Calculations on Nb₄CuSi [P4/mcc] with r2SCAN meta-GGA yield a superconducting gap Δ of 0.65 meV, a relative spread of the superconducting gap of 44 %, a London penetration depth λL of 79 nm, a ξ of 52 nm, an electronic specific heat coefficient γ including electron-phonon enhancement of 21 mJ/(K² mol of formula units) and a D(EF) including both spins of 0.88 per eV per atom.
Calculations on LaSbTe [P4/nmm] with PBEsol + SOC yield a superconducting gap Δ of 0.020 meV, a London penetration depth λL of 54 nm, a ξ of 6500 nm, an electronic specific heat coefficient γ including electron-phonon enhancement of 2.7 mJ/(K² mol of formula units), a D(EF) including both spins of 0.27 per eV per atom and an ωp of 4.3 eV.